* O vacancy near the interface of monoclinic-phase HfO2(001) on an amorphous SiO2 layer, 0.5 Å into the monoclinic HfO2 from interface 2, at a site bonded to 2 Hf + 1 Si: hybrid DFT (HSE06) (remark: one site in one model; includes a wider rearrangement of the stack; this method missed its lab check) transition level above valence band of monoclinic HfO2 (+2/+1) 3.20 eV, transition level below conduction band of monoclinic HfO2 (+2/+1) 2.48 eV, transition level above valence band of amorphous SiO2 (+2/+1) 3.81 eV, transition level below conduction band of amorphous SiO2 (+2/+1) 3.66 eV, transition level above valence band of monoclinic HfO2 (+1/0) 3.34 eV, transition level below conduction band of monoclinic HfO2 (+1/0) 2.34 eV